{"compound": "cubic hafnium carbide (HfC)", "space_group": "Fm-3m, no. 225", "system": "Cd in solid solution, rich limits set by the pure elements or spontaneous vacancies, ignoring other compounds", "method": "DFT (r2SCAN)", "remark": "this method missed its lab check; this route is in doubt", "equilibrium activation energy for diffusion by the Hf vacancy mechanism, relative to its most stable site (Hf-rich limit) [eV]": 12.06, "activation energy for Hf-vacancy-mediated diffusion at equilibrium under C-rich conditions, referenced to the most stable site [eV]": 8.85}
{"compound": "cubic hafnium nitride (HfN)", "space_group": "Fm-3m, no. 225", "system": "K in solid solution, rich limits set by the pure elements or spontaneous vacancies, ignoring other compounds", "method": "PBEsol on r2SCAN geometries", "remark": "the same calculation in r2SCAN missed its lab check", "equilibrium activation energy for diffusion by the Hf vacancy mechanism, relative to its most stable site (Hf-rich limit) [eV]": 6.40, "activation energy for Hf-vacancy-mediated diffusion at equilibrium under N-rich conditions, referenced to the most stable site [eV]": 4.50}